{"compound": "AlScIn₂N₄", "space_group": "P3m1", "method": "PET-MAD-S 1.6 (machine-learned potential)", "formation energy [eV per atom]": -0.87}
{"compound": "PdSeS", "space_group": "P2₁/c", "system": "under uniaxial strain of -1% in the [001] direction", "method": "rev-vdW-DF2", "longest S bond length in the first coordination shell [angstrom]": 2.366, "strain averaged over the two transverse directions [%]": 0.817}
{"compound": "Ga2AlPSb2", "space_group": "Imm2", "method": "DFT (PBE)", "formation energy [eV per atom]": -0.22}
{"compound": "Ni₂Pt₃CoFe₂", "space_group": "Pmm2", "system": "+0.5% (001) biaxial strain", "method": "MACE-MPA-0 (machine-learned potential)", "strain energy E_s [meV per atom]": 0.591, "half-trace of the in-plane stress tensor (compression negative) [GPa]": 1.419}